{"compound": "polar orthorhombic (Pca21) ZrO2 with Er on 6.25% of the cation sites and compensating vacancies on 1.56% of the O sites", "system": "clamped to the polar phase's (001) plane at -2% biaxial strain, in its own lowest orientation, one quasi-random Zr30Er2O63 cell", "method": "HSE06 on r²SCAN+rVV10 geometries", "remark": "not checked against measurements; 4f levels left out", "calculated band gap (counting any defect levels) [eV]": 4.86}
{"compound": "wurtzite ZnO doped with Ga (4.17% of cation sites), charge-compensated by cation vacancies (2.08% of cation sites)", "system": "fully relaxed, single Zn45Ga2O48 SQS", "method": "HSE06 on r²SCAN+rVV10 geometries", "remark": "this method missed its lab check", "calculated band gap (counting any defect levels) [eV]": 2.40}
{"compound": "polar orthorhombic (Pca21) ZrO2", "system": "(101) film at +1% biaxial strain, uniform polarization reversal with oxygen crossing the cation planes, through Pbcm", "method": "HSE06 on r²SCAN+rVV10 geometries", "calculated band gap (at the transition state) [eV]": 5.49}
{"compound": "zinc blende GaN with Be on 4.17% of the cation sites and Si on 4.17% of the cation sites", "system": "stress-free, one quasi-random Ga44Be2Si2N48 cell", "method": "HSE06 on r²SCAN+rVV10 geometries", "remark": "this method missed its lab check", "calculated band gap (counting any defect levels) [eV]": 3.14}
{"compound": "planar-constrained hexagonal h-AlN with 8.33% of the cations replaced by Zn and 8.33% by Ti", "system": "on a wurtzite-phase (0001) template at +1% epitaxial strain, single quasirandom Al40Zn4Ti4N48 supercell", "method": "DFT-PBEsol", "remark": "the same calculation in HSE06 missed its lab check", "calculated band gap (counting any defect levels) [eV]": 1.14}
{"compound": "planar-constrained hexagonal h-AlN with 4.17% of the cations replaced by Ga and 4.17% by La", "system": "fully relaxed, single Al44Ga2La2N48 SQS", "method": "HSE06 on r²SCAN+rVV10 geometries", "remark": "this method missed its lab check", "calculated band gap (counting any defect levels) [eV]": 3.91}
{"compound": "parallel-aligned van der Waals bilayer of WSi2N4 with an AbBcBbA bottom layer and a BcCaCcB top layer", "system": "in-plane lattice strained +4% along both axes, site letters run upward, cations lowercase and anions uppercase", "method": "HSE06 on r²SCAN+rVV10 geometries", "remark": "not checked against measurements", "calculated band gap [eV]": 1.53}
{"compound": "antipolar orthorhombic (Pbca) Hf0.5Zr0.5O2 with Mg on 3.12% of the cation sites, compensating vacancies on 1.56% of the O sites and uncompensated vacancies on 1.56% of the O sites", "system": "stress-free, one quasi-random Zr16Hf15MgO62 cell", "method": "HSE06 on r²SCAN+rVV10 geometries", "remark": "not checked against measurements", "calculated band gap (counting any defect levels) [eV]": 2.40}
{"compound": "planar-constrained hexagonal h-GaN with 25% of the cations replaced by Zn and 25% by Ge", "system": "fully relaxed, single Ga24Zn12Ge12N48 SQS", "method": "r²SCAN+rVV10", "remark": "the same calculation in HSE06 missed its lab check", "calculated band gap (counting any defect levels) [eV]": 0.74}
{"compound": "vertical stack of monolayer PtSe2 (top) and polar monolayer CuBiP2Se6 (bottom)", "system": "√3×√3/1×1 supercell, twist angle 30°, polar layer strained to match, its polarization pointing away from PtSe2, which is on its Cu-free side", "method": "HSE06 on r²SCAN+rVV10 geometries", "remark": "not checked against measurements", "calculated band gap [eV]": 1.89}
{"compound": "wurtzite AlN co-doped with Ca (16.7% of cation sites) and Zr (16.7% of cation sites)", "system": "(0001) film, in-plane biaxial strain -1%, a single quasi-random Al32Ca8Zr8N48 configuration, best (lowest) unconstrained path found for reversing P in 48 f.u.", "method": "HSE06 on r²SCAN+rVV10 geometries", "calculated band gap (at the transition state) [eV]": 3.05}
{"compound": "wurtzite AlN with Ca on 4.17% of the cation sites and Sn on 4.17% of the cation sites", "system": "stress-free, one quasi-random Al44Ca2Sn2N48 cell, uniform polarization reversal through the layered hexagonal structure", "method": "HSE06 on r²SCAN+rVV10 geometries", "calculated band gap (at the transition state) [eV]": 3.79}
{"compound": "scandium-doped HfO2, antipolar orthorhombic phase (Pbca), 6.25% of cation sites doped, 1.56% of oxygen sites vacant as compensation", "system": "lattice-matched to the polar phase's (001) plane under +3% biaxial strain, own minimum-energy orientation, cation disorder from a single Hf30Sc2O63 SQS", "method": "DFT-PBEsol", "remark": "not checked against measurements", "calculated band gap (counting any defect levels) [eV]": 3.62}
{"compound": "zinc blende GaN with Mg on 12.5% of the cation sites and Sn on 12.5% of the cation sites", "system": "stress-free, one quasi-random Ga36Mg6Sn6N48 cell", "method": "DFT-r2SCAN", "remark": "the same calculation in HSE06 missed its lab check", "calculated band gap (counting any defect levels) [eV]": 1.43}
{"compound": "HfO2 in the tetragonal P42/nmc structure with La replacing 12.5% of the cations, charge-balanced by vacancies on 3.12% of the O sites", "system": "lattice-matched to the polar phase's (001) plane under +2% biaxial strain, own minimum-energy orientation, cation disorder from a single Hf28La4O62 SQS", "method": "r²SCAN+rVV10", "remark": "not checked against measurements; the tetragonal cell is distorted, and is tetragonal only on average", "calculated band gap (counting any defect levels) [eV]": 4.56}
{"compound": "wurtzite GaN co-doped with Be (16.7% of cation sites) and Si (16.7% of cation sites)", "system": "fully relaxed, one Ga32Be8Si8N48 SQS, uniform switching through the layered hexagonal (P6_3/mmc) structure", "method": "HSE06 on r²SCAN+rVV10 geometries", "calculated band gap (at the transition state) [eV]": 2.96}